| Compound | Space group | System | Functional | Result |
|---|---|---|---|---|
| B20 NiSi | P213 | - | DFT-LDA | DOS within ~0.2 eV of E_F 0.352 states/eV per atom |
| CoNi2Cu4 | Imm2 | +1.5% uniaxial strain along [010] | DFT (PBE) | DOS within ~0.2 eV of E_F 1.035 states/eV per atom; near-E_F spin polarization -58.87 %; largest single-site spin moment (m_max) 1.630 μB; elastic strain energy 0.860 meV per atom; σ_uniaxial (tensile > 0) 1.684 GPa |